Computed values

At the TASK level, Ti_Ga point defect close to the interface of amorphous Al2O3 on amorphous InGa3Zn2O8 (0.4 Å from interface 1 in a-InGa3Zn2O8, coordinated by 4 O) (remark: one site in one model; shallow levels aren't counted) shows a stable charge state across the a-InGa3Zn2O8 band gap of 1 e.
According to ωB97X-D3(BJ), the transition state for gas-phase ligand exchange between WH2F4 and AlH3 to give WH3F3 and AlH2F (singlet PES) has a modulus of the imaginary frequency ω‡ of 352 cm^-1, an additional inter-reactant W–Al bond distance of 2.76 Å, a W-Al Mayer bond order (extra bond between the reactants) of 0.25, an additional inter-reactant W–H bond distance of 2.61 Å, a W-H Mayer bond order (extra bond between the reactants) of 0.12 and a sum of Hirshfeld atomic charges Σq over the fragment from reactant 1 of -0.10 e.